DFT results

r²SCAN predicts that Mo3CrN4 (C2/m) has a magnetic moment per atom of 0.0 μB/atom.
PET-OMat-S (machine-learned potential) predicts that cubic Laves phase ZrMn2 has an average volume per atom of 14 Å3/atom.